First-principles data

SrPtAs (#109) | PET-MAD-S 1.6 (machine-learned potential) | energy relative to the P63/mmc structure -12.96 meV/atom
V2AlC (R-3m) | RPA@r2SCAN | energy relative to the P63/mmc structure 86.71 meV/atom
Sc2TeSe (P-6m2) | PBEsol+SOC (remark: doubtful: it includes the strain energy of another functional's geometry) | energy relative to the P63/mmc structure 77.83 meV/atom
trititanium aluminide (#139) | TM (remark: doubtful: it includes the strain energy of another functional's geometry) | energy relative to the P63/mmc structure 31.12 meV/atom
Ti2InN (R3m) | PET-OMat-S (machine-learned potential) | energy relative to the P63/mmc structure 21.74 meV/atom
WRu3 (#221) | MACE-MPA-0 (machine-learned potential) | energy relative to the P63/mmc structure 51.44 meV/atom